First-principles data

optB88-vdW run on CdGeBr2Cl4, sheet (remark: doubtful: it includes the strain energy of another functional's geometry) finished: mixing enthalpy ΔH_mix with respect to CdGeBr6 and CdGeCl6 in the same 2D structure = 0.806 meV atom⁻¹